Calculated properties

A (111)-oriented surface of ZrPt6Sn (space group Fm-3m) was studied in PET-MAD, on a structure that it relaxed and DFT didn't, where its adsorption energy of O by a learned potential, which relaxed the structure equals -0.14 eV, its adsorption energy of CO by a learned potential, which relaxed the structure equals -1.61 eV and its adsorption energy of O less that of CO by a learned potential, which relaxed the structure equals 1.48 eV.

Within learned potential, on a structure that it relaxed and DFT didn't, a (100)-oriented surface of AuAs4 (space group P21/c) is found to have an adsorption energy of O by a learned potential, which relaxed the structure of 1.64 eV, an adsorption energy of OOH by a learned potential, which relaxed the structure of 4.15 eV and an adsorption energy of O less that of OOH by a learned potential, which relaxed the structure of -2.52 eV.

A (20-1)-oriented surface of RhIr2Te2Se4 (space group C2/m) was studied in PET-MAD, on a structure that it relaxed and DFT didn't, where its adsorption energy of O by a learned potential, which relaxed the structure equals 1.80 eV, its adsorption energy of OH by a learned potential, which relaxed the structure equals 0.19 eV and its adsorption energy of O less that of OH by a learned potential, which relaxed the structure equals 1.61 eV.